DFT results

| crystal | space group | method | result |
|---|---|---|---|
| K2MgV2O7 | P42/mnm | r2SCAN | electron mass (in the ab plane) 24 m_e |
| FeCd6O8 | I4/mmm | r2SCAN+U | electron mass (in the ab plane) 1.3 m_e; electron mass (along c) 2.2 m_e |
| C18H15Cl2NO3 | P-1 | r2SCAN+rVV10 | electron mass (at 22° from the normal to the bc plane) 1.3 m_e; electron mass (at 16° from b) 5.2 m_e |
| Ba4Ir3NbO12 | R-3m | r2SCAN | electron mass (in the ab plane) 1.5 m_e; electron mass (along c) 0.35 m_e |